Simulation summary

SevenNet-l3i5 (machine-learned potential) gives Ge2BiSb3Te8 [Cm, #8] (+3% uniaxial strain along [010], other dimensions held) an axial stress under uniaxial loading (tensile positive) of 1.438 GPa.
DFT (r2SCAN) gives HfTi2SiO8 [Pm] (+3% uniaxial strain along [010], other dimensions held) a directional harmonic mean hole mass ⟨1/mh*⟩⁻¹ of 1.783 mₑ, an E(ε) − E(0) of 13.05 meV/atom and an axial stress under uniaxial loading (tensile positive) of 13.65 GPa.
DFT (PBEsol) gives GaAl2N3 [P3m1, #156] (+2% biaxial strain in the (11-20) plane, other dimensions held) (remark: without LO-TO splitting) a highest-frequency Γ mode without LO–TO splitting of 733 cm-1.
DFT (PBEsol) predicts that Ag6Cu6Sn3Sb [Pmm2, #25] (-4.5% biaxial strain in the (001) plane, other dimensions held) has a mean biaxial stress (tension positive) of -14.44 GPa.
DFT (PBE) gives HfZr4N5 [I4/m, #87] (+2.4% biaxial strain in the (100) plane) a cell volume per atom of 12 A^3/atom.
DFT (PBEsol) gives LiCaGa [P-6m2] (-2.4% biaxial strain in the (0001) plane) a mean biaxial stress (tension positive) of -1.957 GPa.
DFT (r2SCAN) gives LiZrIr2 [Fm-3m, #225] (at 2 GPa) a lattice parameter along the a axis of 6.234 Å, a calculated density of 13.23 g/cm3, an average nearest-neighbor distance of 2.700 Å and an average distance from the Ir site to its 8 nearest neighbors of 2.700 Å.
DFT (PBE) gives Nd3NiGaSe7 [P63, #173] an E_f of -1.6 eV per atom.
DFT (PBE) gives HgMnS2 [Cm, #8] an E_f of -0.4 eV per atom.
PET-OMAD-S (machine-learned potential) gives Y3TlZnP4 [P-43m, #215] (-1.6% biaxial strain in the (001) plane) a cell volume per atom of 29 A^3/atom.
DFT (PBEsol) predicts that ScGaAl2N4 [P-42m, #111] (+0.8% biaxial strain in the (001) plane) has a cell volume per atom of 12 A^3/atom.
DFT (PBE) predicts that Ge3Hf3N8 [R3, #146] has a directional harmonic mean hole mass ⟨1/mh*⟩⁻¹ of 1.339 mₑ.